Calculated properties

Crystal  Method  Direction-averaged hole mass mh (harmonic mean) [m_e]
wurtz-stannite AgCd2GaS4  PBEsol  0.371